Computed values

At the PBEsol level, the (100) MgAg2GeS4 surface (space group I-4, tetragonal) (11.3 Å film) shows an electron affinity (EA) of 4.9 eV. According to HSEsol+SOC, the (100) Ag5F3Br2 surface (space group C2/m, monoclinic) (5.1 Å film) has an electron affinity (EA) of 4.6 eV.